DFT results

Q: What does B2GP-PLYP-D3(BJ)//ωB97X-D3(BJ) give for dissociative electron attachment to gas-phase ZrH2Cl2 yielding ZrH2Cl⁻ + Cl (remark: not checked against measurements; a ground state's spin is unsure)?
A: The thermodynamic threshold energy at 0 K is 4.26 eV.

Q: What does r2SCAN on HSE06 geometries give for the Sn_Si defect in beta-silicon nitride (charge -1, spin 1/2, about Cs symmetry, nucleus: Si with 4 N at 1.71 to 1.73 Å, 5.88 Å from the atom with the most spin, mean of 2 alike) (remark: this charge is never the stable one; the isotropic part lacks core polarization)?
A: The A_iso(²⁹Si) is -7.97 MHz and the ²⁹Si dipolar hyperfine coupling T (A∥ = a_iso + 2T) is -0.34 MHz.

Q: What does HSE06 on r2SCAN+rVV10 geometries give for 2H-phase MoS2 (P63/mmc) with 4.17% Nb-for-Mo substitution (dopant concentration 7.7×10²⁰ cm⁻³) (layered bulk crystal, periodic neutral dopants, pristine r2SCAN+rVV10 cell, no SOC) (remark: not checked against measurements)?
A: The VBM position above EF in the charged, jellium-compensated undoped cell with the same hole count is 0.426 eV.

Q: What does PBE0-D3(BJ)//ωB97X-D3(BJ) give for the gas-phase ion-pair formation e⁻ + BCl2(acac) → BCl(acac)⁺ + Cl⁻ + e⁻ (acac: acetylacetonato) (remark: not checked against measurements)?
A: The thermodynamic threshold energy at 0 K is 5.95 eV.

Task: estimate the scalar-relativistic r2SCAN result for an isolated pair of neutral O and Te atoms (lowest electronic state found, spin-unrestricted).
Answer: difference between the numbers of majority- and minority-spin electrons at 0.2 Å 0.00, difference between the numbers of majority- and minority-spin electrons at 0.25 Å 0.00, difference between the numbers of majority- and minority-spin electrons at 0.3 Å 0.00, difference between the numbers of majority- and minority-spin electrons at 0.35 Å 0.00, difference between the numbers of majority- and minority-spin electrons at 0.4 Å 0.00 and difference between the numbers of majority- and minority-spin electrons at 0.45 Å 2

In the lab, ZrN (Fm-3m) shows a = 4.585 Å (fcc metal lattice, 298 K).
Q: What does GGA-PBEsol give for B1 zirconium mononitride?
A: The cell parameter a is 4.5524 Å.

Task: estimate the rev-vdW-DF2 result for solid Ni(C12H28NP2STe)2 (C12H28NP2STe has SMILES CC(C)P(=S)(N=P([Te-])(C(C)C)C(C)C)C(C)C) (molecular crystal, space group P-1, 1 formula unit per primitive cell) (remark: this method missed its lab check on differences between like compounds).
Answer: change in zero-point vibrational energy (ZPVE) upon sublimation -4.2 kJ/mol

Q: What does r²SCAN give for S solute at the Σ5(310)[001] STGB in bcc Mo (most energetically favourable site, 1 impurity atom per 0.78 nm²)?
A: The shortest S-Mo distance from the solute is 2.33 Å, the Bader charge of solute S is -1.32 e and the Voronoi volume of the S solute is 12.0 Å^3.